Task: estimate the r2SCAN ΔSCF on r2SCAN+rVV10 geometries result for a surface In atom (bonded to 5 O, and to N of the adsorbate; 1.2 Å below the adsorbate-free surface's top heavy atom) beside intact adsorbed pyridine on clean bixbyite In$_2$O$_3$(111) surface (coverage 0.56 per nm²).
Answer: In 3d5/2 CLS relative to the substrate component 0.22 eV, In 3d5/2 CLS in the initial-state approximation, relative to the substrate peak 0.16 eV and In 3d5/2 core-level shift from the substrate line (final-state part only) 0.06 eV